First-principles data

* Ag2CdZrS4 [I-42m], -1.5% (100) biaxial strain, out-of-plane dimension fixed: mBJ calculated minimum direct energy gap 2.045 eV